{"compound": "Na₂O", "space_group": "Pn3̄m", "system": "in the unit cell of Ag₂O", "method": "PET-OMAD-S (machine-learned potential)", "elastic tensor component C11 [GPa]": 63.18, "elastic tensor component C12 [GPa]": 64.00, "elastic tensor component C44 [GPa]": 29.09}